Calculated properties

According to PBE, triclinic sodium ferrate(IV) [P1̄] has a crystal density of 2.85 g/cm3, an energy relative to competing phases of -56 meV per atom and a cohesion energy of 3.87 eV per atom.

At the PBE level, tetragonal MnBi₂ [I4/mcm] shows a crystal density of 10.70 g/cm3, an energy relative to competing phases of 193 meV per atom, a cohesion energy of 2.80 eV per atom and a density of states at the Fermi level of 0.47 per eV per atom.